First-principles data

wurtzite gallium mononitride, (Mn_{Ga}–In_{Ga}) defect complex, charge 0, spin 2, about Cs symmetry, nucleus: Mn with 4 N at 1.92 to 2.03 Å, part of the defect and with the most spin | HSE06 hybrid DFT (remark: not checked against measurements) | manganese-55 quadrupolar coupling constant: 55.4 MHz | asymmetry of the EFG tensor: 0.88